Computed values

C49 HfSi₂ (space group Cmcm, #63); HSE06; mean density of states in a window of roughly ±0.4 eV centred on EF: 0.226 states/eV per atom
Mo₄W₂Ta₃ (space group P3̄m1, #164), neutral molybdenum vacancy (VMo) (next to 1 Mo, 4 Ta and 3 W), supercell size: 36 atoms; HSE06; mean density of states in a window of roughly ±0.4 eV centred on EF: 0.458 states/eV per atom
(110)-oriented CaRa₂SeO₆ surface (space group Fm3̄m, #225), 11.7 Å thin film; r2SCAN; surface energy σ: 1.23 J m-2
In₃RhCa₂ (space group P6₃/mmc, #194), neutral interstitial indium (Inᵢ), supercell size: 36 atoms; r2SCAN; mean density of states in a window of roughly ±0.4 eV centred on EF: 0.408 states/eV per atom
(100)-oriented Al₂In₃P₃As₂ surface (space group Imm2, #44), 4.1 Å thin film; PBEsol; calculated smallest direct gap: 1.400 eV
(101̄0)-oriented Mo₄W₂Nb₃ surface (space group P3̄m1, #164), 3.9 Å thin film; HSE06; work function φ: 4.09 eV
(010)-oriented Tl₅F₃Br₂ surface (space group C2/m, #12), 8.6 Å thin film; PBEsol; valence band maximum below the vacuum level: 5.41 eV
Sc12Ga2AlZn (space group Imm2); r2SCAN; mean density of states in a window of roughly ±0.4 eV centred on EF: 1.270 states/eV per atom; mixing enthalpy with respect to P6̄m2 Sc₆GaAl and P6̄m2 Sc₆GaZn: 0.155 meV per atom
Sr2Au3AgAl4 (space group C222), Cd substituting for Al (site 3 of 3), 1 in 12; r2SCAN; ΔE_sub: 0.35 eV
(100)-oriented Pt₄Co₅ surface (space group I4/mmm, #139), 7.8 Å thin film; r2SCAN; average nearest-neighbor distance: 2.449 Å; vertical distance between the film's topmost and bottommost nuclei: 6.724 Å; minimum interatomic distance: 2.349 Å
(112̄0)-oriented Al₆Cu₃Co surface (space group P3m1, #156), 4.1 Å thin film; PBEsol; surface energy σ: 1.52 J m-2
TaCoBa₂O₆ (space group Fm3̄m, #225), hafnium incorporated on the tantalum sublattice (HfTa), 1 in every 4 substituted; HSE06; net spin magnetic moment per cell: 0.999 μ_B; maximum local spin moment: 0.120 μ_B
PtSSe (space group Cm, #8), two-dimensional crystal, 1 monolayer; HSE06+D3; average nearest-neighbor distance: 2.422 Å; thickness d from the bottommost to the topmost atom: 2.544 Å; unit-cell parameter a: 3.592 Å; lattice parameter b: 6.223 Å
InAgNi₄ (space group F4̄3m, #216), neutral silver vacancy (VAg), relative to the pure elements, supercell of 24 atoms; SOGGA (remark: not the ground state; doubtful: it includes the strain energy of another functional's geometry); defect formation energy: 1.52 eV
Y2AuCuSi2 (space group P-6m2), (11-20) surface, 8.3 Å film; SOGGA; work function φ: 3.84 eV
CdMgCs₂P₂ (space group P4̄m2, #115), neutral interstitial cesium (Csᵢ), relative to the pure elements, supercell of 24 atoms; PBEsol+D3(BJ) (remark: doubtful: it includes the strain energy of another functional's geometry); defect formation energy: 2.40 eV